Simulation summary

GGA-PBEsol run on Ba2MgMoO6 in Fm-3m finished: heat of formation = -2.71 eV/atom
r2SCAN+D3(BJ)-ATM run on ZrSnSSe3 in Cm finished: heat of formation = -0.99 eV/atom
GGA-PBEsol run on CdGePAs in I2_12_12_1 finished: heat of formation = -0.06 eV/atom
DFT-LDA run on CaIn2I4 in C2/m finished: heat of formation = -1.35 eV/atom
HSE06 hybrid DFT run on RbTaF6 (rubidium hexafluorotantalate) in R-3m finished: heat of formation = -3.35 eV/atom
MACE-MPA-0 (machine-learned potential) run on CuAu5 in P2/m finished: heat of formation = -0.01 eV/atom
rVV10 run on Zr4Te3SeH4I4 in R3m finished: heat of formation = -0.97 eV/atom
MS-PBEl run on CrMnO2F2 in Cmmm (remark: doubtful: it includes the strain energy of another functional's geometry) finished: heat of formation = -2.16 eV/atom
MACE-MPA-0 (machine-learned potential) run on VGa2 in P6_222 finished: heat of formation = -0.13 eV/atom
GGA-PBEsol run on CoAg5 in Cmmm (remark: not the ground state) finished: heat of formation = 0.25 eV/atom
vdW-DF-cx run on V2S5 (vanadium pentasulfide) in Pmmn (remark: doubtful: it includes the strain energy of another functional's geometry) finished: heat of formation = -0.74 eV/atom
r2SCAN meta-GGA run on CrNi6Sn in P4/mmm finished: heat of formation = -0.04 eV/atom
GGA-PBEsol run on CoNi5 in P4/mmm finished: heat of formation = 0.00 eV/atom
GGA-PBEsol run on GePb5C2 in Pm finished: heat of formation = 0.60 eV/atom
SCAN run on TiVMoN3 in P3m1 finished: heat of formation = -1.13 eV/atom
mBEEF run on LaPtPO in P4/nmm (remark: doubtful: it includes the strain energy of another functional's geometry) finished: heat of formation = -2.10 eV/atom
TM run on Cr3B2 in P4/mbm (remark: doubtful: it includes the strain energy of another functional's geometry) finished: heat of formation = -0.46 eV/atom
HSE06 hybrid DFT run on WC2 in R-3m finished: heat of formation = 1.11 eV/atom
HSE06 hybrid DFT run on NbWIrCu in Pmm2 (remark: doubtful: it includes the strain energy of another functional's geometry) finished: heat of formation = -0.10 eV/atom
MACE-MPA-0 (machine-learned potential) run on CdSc2CSn in P4/mmm finished: heat of formation = -0.36 eV/atom
vdW-DF-C09 run on SnGe3Se3Te in Amm2 (remark: doubtful: it includes the strain energy of another functional's geometry) finished: heat of formation = -0.30 eV/atom
MACE-MPA-0 (machine-learned potential) run on Zr2Sn in P63/mmc finished: heat of formation = -0.47 eV/atom
GGA-PBE run on TbV4Ge2 in P4_2/mnm finished: heat of formation = -0.32 eV/atom
GGA-PBEsol run on Cu2ZnGeTe4 in Aem2 finished: heat of formation = -0.10 eV/atom